Compound  System  Method  Remark  Mean ICOHP of the intact back bonds to N, O before the modification (surface Hf bonded to 1 F of the added atoms) [eV]  Mean ICOHP of the intact back bonds to N, O after the modification (surface Hf bonded to 1 F of the added atoms) [eV]
aminated m-HfO2(001) (initially 3.8 μ-NH2 nm⁻² and 3.8 μ-OH nm⁻²) at an adsorbed HF coverage of 0.9 nm⁻²  cell area 1.05 nm²  r2SCAN+rVV10  a rebuilt layer, which a real surface needn't reach; from a provisional projection; the starting surface has a lower form  -4.70  -4.48